First-principles data

compound & space group & method & calculated band gap [eV] \\
\hline
KLiTe & P4/nmm & HSE06 & 3.28 \\